Simulation summary

When a niobium substitutional on germanium (Nb_{Ge}) in zinc-blende GeSi (modeled as ordered, net defect charge -1 e, 2S = 2, defects at 1 × 10²⁶ m⁻³, scattering by free carriers omitted) is calculated with HSE06 (partly with r2SCAN force constants) + T-matrix and Boltzmann transport (remark: the same calculation in r2SCAN missed its lab check on dopants that give free carriers; leaves out scattering by the defect's spin or reorientation; from a small supercell, whose images affect the defect strongly; the real, disordered material conducts heat much less well), the mode-averaged phonon scattering rate at 0.5 THz due solely to defect-induced mass disorder is 0.00075 ns⁻¹, the mode-averaged phonon scattering rate at 1 THz due solely to defect-induced mass disorder is 0.013 ns⁻¹, the mode-averaged phonon scattering rate at 1.5 THz due solely to defect-induced mass disorder is 0.084 ns⁻¹, the mode-averaged phonon scattering rate at 2 THz due solely to defect-induced mass disorder is 0.42 ns⁻¹, the mode-averaged phonon scattering rate at 3 THz due solely to defect-induced mass disorder is 6.7 ns⁻¹ and the mode-averaged phonon scattering rate at 4 THz due solely to defect-induced mass disorder is 5.6 ns⁻¹. When a substitutional oxygen atom (O_{Ge}) in diamond-cubic germanium (Fd-3m, no. 227) (defect charge -2, off-center O resembling an interstitial next to a vacancy, scattering by free carriers excluded, 1e20 defects per cm³) is calculated with PBEsol (partly with r2SCAN force constants) + T-matrix and Boltzmann transport (remark: the same calculation in r2SCAN missed its lab check on dopants that give free carriers; rough, as its electronic state depends on the k-points; the host's gap nearly or wholly closes in this functional; rough, as it relaxed to another structure than r2SCAN's; that move may be an artifact of one k-point; rough, as its distortion may be an artifact of one k-point), the mode-averaged phonon scattering rate at 0.5 THz due solely to defect-induced mass disorder is 0.0083 ns⁻¹, the mode-averaged phonon scattering rate at 1 THz due solely to defect-induced mass disorder is 0.14 ns⁻¹, the mode-averaged phonon scattering rate at 1.5 THz due solely to defect-induced mass disorder is 0.93 ns⁻¹, the mode-averaged phonon scattering rate at 2 THz due solely to defect-induced mass disorder is 5.5 ns⁻¹, the mode-averaged phonon scattering rate at 3 THz due solely to defect-induced mass disorder is 28 ns⁻¹ and the mode-averaged phonon scattering rate at 4 THz due solely to defect-induced mass disorder is 7.0 ns⁻¹. We ran r2SCAN + T-matrix and Boltzmann transport on a substitutional nitrogen atom (N_{C}) in cubic carbon (Fd-3m, no. 227) (charge +1, defect conc. 1E20 cm-3, w/o free-carrier scattering) (remark: this method missed its lab check on dopants that give free carriers) and found that its mode-averaged phonon scattering rate at 4 THz due solely to defect-induced mass disorder is 0.0012 ns⁻¹, its mode-averaged phonon scattering rate at 6 THz due solely to defect-induced mass disorder is 0.0063 ns⁻¹, its mode-averaged phonon scattering rate at 8 THz due solely to defect-induced mass disorder is 0.022 ns⁻¹, its mode-averaged phonon scattering rate at 12 THz due solely to defect-induced mass disorder is 0.14 ns⁻¹, its mode-averaged phonon scattering rate at 16 THz due solely to defect-induced mass disorder is 0.82 ns⁻¹ and its mode-averaged phonon scattering rate at 24 THz due solely to defect-induced mass disorder is 2.8 ns⁻¹. When a gadolinium substitutional on aluminum (Gd_{Al}) in wurtzite aluminum nitride (neutral point defects, number density 1·10²⁰ cm⁻³) is calculated with r2SCAN + T-matrix and Boltzmann transport (remark: this method missed its lab check), the mode-averaged phonon scattering rate at 2 THz due solely to defect-induced mass disorder is 4.4 ns⁻¹, the mode-averaged phonon scattering rate at 3 THz due solely to defect-induced mass disorder is 56 ns⁻¹, the mode-averaged phonon scattering rate at 4 THz due solely to defect-induced mass disorder is 490 ns⁻¹, the mode-averaged phonon scattering rate at 6 THz due solely to defect-induced mass disorder is 100 ns⁻¹, the mode-averaged phonon scattering rate at 8 THz due solely to defect-induced mass disorder is 57 ns⁻¹ and the mode-averaged phonon scattering rate at 12 THz due solely to defect-induced mass disorder is 74 ns⁻¹. When a phosphorus substitutional on aluminum (P_{Al}) in zinc-blende aluminum arsenide (F-43m, no. 216) (charge +2, defect conc. 1E20 cm-3, w/o free-carrier scattering) is calculated with PBEsol (partly with r2SCAN force constants) + T-matrix and Boltzmann transport (remark: the same calculation in r2SCAN missed its lab check on dopants that give free carriers), the mode-averaged phonon scattering rate at 0.5 THz due solely to defect-induced mass disorder is 5.7e-05 ns⁻¹, the mode-averaged phonon scattering rate at 1 THz due solely to defect-induced mass disorder is 0.0011 ns⁻¹, the mode-averaged phonon scattering rate at 1.5 THz due solely to defect-induced mass disorder is 0.0073 ns⁻¹, the mode-averaged phonon scattering rate at 2 THz due solely to defect-induced mass disorder is 0.046 ns⁻¹, the mode-averaged phonon scattering rate at 3 THz due solely to defect-induced mass disorder is 0.27 ns⁻¹ and the mode-averaged phonon scattering rate at 4 THz due solely to defect-induced mass disorder is 0.23 ns⁻¹. We ran PBEsol (partly with r2SCAN force constants) + T-matrix and Boltzmann transport on a titanium substitutional on silicon (Ti_{Si}) in 3C-silicon carbide (F-43m, no. 216) (neutral point defects, number density 1·10²⁰ cm⁻³) (remark: the same calculation in r2SCAN missed its lab check; from a small supercell, whose images affect the defect strongly) and found that its mode-averaged phonon scattering rate at 2 THz due solely to defect-induced mass disorder is 0.040 ns⁻¹, its mode-averaged phonon scattering rate at 3 THz due solely to defect-induced mass disorder is 0.24 ns⁻¹, its mode-averaged phonon scattering rate at 4 THz due solely to defect-induced mass disorder is 0.97 ns⁻¹, its mode-averaged phonon scattering rate at 6 THz due solely to defect-induced mass disorder is 11 ns⁻¹, its mode-averaged phonon scattering rate at 8 THz due solely to defect-induced mass disorder is 53 ns⁻¹ and its mode-averaged phonon scattering rate at 12 THz due solely to defect-induced mass disorder is 28 ns⁻¹. When a tungsten substitutional on gallium (W_{Ga}) in 3C-gallium(III) phosphide (charge -1, defect conc. 1E20 cm-3, w/o free-carrier scattering) is calculated with r2SCAN + T-matrix and Boltzmann transport (remark: this method missed its lab check on dopants that give free carriers), the mode-averaged phonon scattering rate at 0.5 THz due solely to defect-induced mass disorder is 0.026 ns⁻¹, the mode-averaged phonon scattering rate at 1 THz due solely to defect-induced mass disorder is 0.59 ns⁻¹, the mode-averaged phonon scattering rate at 1.5 THz due solely to defect-induced mass disorder is 6.4 ns⁻¹, the mode-averaged phonon scattering rate at 2 THz due solely to defect-induced mass disorder is 93 ns⁻¹ and the mode-averaged phonon scattering rate at 3 THz due solely to defect-induced mass disorder is 41 ns⁻¹. We ran PBEsol (partly with r2SCAN force constants) + T-matrix and Boltzmann transport on a cerium substitutional on aluminum (Ce_{Al}) in α-aluminium oxide (charge +1, defect conc. 1E20 cm-3, w/o free-carrier scattering) (remark: the same calculation in r2SCAN missed its lab check on dopants that give free carriers) and found that its mode-averaged phonon scattering rate at 2 THz due solely to defect-induced mass disorder is 2.2 ns⁻¹, its mode-averaged phonon scattering rate at 3 THz due solely to defect-induced mass disorder is 24 ns⁻¹, its mode-averaged phonon scattering rate at 4 THz due solely to defect-induced mass disorder is 290 ns⁻¹, its mode-averaged phonon scattering rate at 6 THz due solely to defect-induced mass disorder is 99 ns⁻¹, its mode-averaged phonon scattering rate at 8 THz due solely to defect-induced mass disorder is 70 ns⁻¹ and its mode-averaged phonon scattering rate at 12 THz due solely to defect-induced mass disorder is 39 ns⁻¹. When a substitutional boron atom (B_{Si}) in silicon-I (charge -1, defect conc. 1E20 cm-3, w/o free-carrier scattering) is calculated with PBEsol (partly with r2SCAN force constants) + T-matrix and Boltzmann transport (remark: the same calculation in r2SCAN missed its lab check on dopants that give free carriers), the mode-averaged phonon scattering rate at 1 THz due solely to defect-induced mass disorder is 0.012 ns⁻¹, the mode-averaged phonon scattering rate at 1.5 THz due solely to defect-induced mass disorder is 0.062 ns⁻¹, the mode-averaged phonon scattering rate at 2 THz due solely to defect-induced mass disorder is 0.21 ns⁻¹, the mode-averaged phonon scattering rate at 3 THz due solely to defect-induced mass disorder is 2.0 ns⁻¹, the mode-averaged phonon scattering rate at 4 THz due solely to defect-induced mass disorder is 10 ns⁻¹ and the mode-averaged phonon scattering rate at 6 THz due solely to defect-induced mass disorder is 34 ns⁻¹. When an antimony substitutional on boron (Sb_{B}) in zinc-blende boron phosphide (neutral point defects, number density 1·10²⁰ cm⁻³) is calculated with HSE06 (partly with r2SCAN force constants) + T-matrix and Boltzmann transport (remark: the same calculation in r2SCAN missed its lab check; rough, as its electronic state depends on the k-points), the mode-averaged phonon scattering rate at 1.5 THz due solely to defect-induced mass disorder is 0.53 ns⁻¹, the mode-averaged phonon scattering rate at 2 THz due solely to defect-induced mass disorder is 2.0 ns⁻¹, the mode-averaged phonon scattering rate at 3 THz due solely to defect-induced mass disorder is 21 ns⁻¹, the mode-averaged phonon scattering rate at 4 THz due solely to defect-induced mass disorder is 290 ns⁻¹, the mode-averaged phonon scattering rate at 6 THz due solely to defect-induced mass disorder is 120 ns⁻¹ and the mode-averaged phonon scattering rate at 8 THz due solely to defect-induced mass disorder is 76 ns⁻¹. We ran HSE06 (partly with r2SCAN force constants) + T-matrix and Boltzmann transport on As on Ga's site in beta-Ga2O3 (C2/m) (octahedral Ga site, neutral, 1e20 defects/cm³) (remark: the same calculation in r2SCAN missed its lab check; the longest shear waves are probably too slow) and found that its mode-averaged phonon scattering rate at 1 THz due solely to defect-induced mass disorder is 0.00045 ns⁻¹. When a phosphorus substitutional on oxygen (P_{O}) in rock-salt magnesia (charge -1, defect conc. 1E20 cm-3, w/o free-carrier scattering) is calculated with r2SCAN + T-matrix and Boltzmann transport (remark: this method missed its lab check on dopants that give free carriers), the mode-averaged phonon scattering rate at 2 THz due solely to defect-induced mass disorder is 0.033 ns⁻¹, the mode-averaged phonon scattering rate at 3 THz due solely to defect-induced mass disorder is 0.17 ns⁻¹, the mode-averaged phonon scattering rate at 4 THz due solely to defect-induced mass disorder is 0.59 ns⁻¹, the mode-averaged phonon scattering rate at 6 THz due solely to defect-induced mass disorder is 3.7 ns⁻¹, the mode-averaged phonon scattering rate at 8 THz due solely to defect-induced mass disorder is 8.9 ns⁻¹ and the mode-averaged phonon scattering rate at 12 THz due solely to defect-induced mass disorder is 19 ns⁻¹.